* monoclinic SnSiO$_{4}$ (space group P2$_{1}$), lattice parameters set to GeSiO$_{4}$ values: PBEsol (remark: doubtful) directionally averaged hole effective mass (harmonic mean) 2.583 m₀
* rhombohedral ZnCdTe$_{2}$ (space group R3m), under biaxial strain of +1% in the (0001) plane: GLLB-SC directionally averaged hole effective mass (harmonic mean) 0.204 m₀
* hexagonal Mg$_{2}$PBr (space group P$\bar{6}$m2), +4.5% [1$\bar{1}$00]/[11$\bar{2}$0] shear strain: GLLB-SC (remark: doubtful) directionally averaged hole effective mass (harmonic mean) 0.957 m₀
* Zr3TiO8 (space group P4/mmm): PBEsol directionally averaged hole effective mass (harmonic mean) 0.636 m₀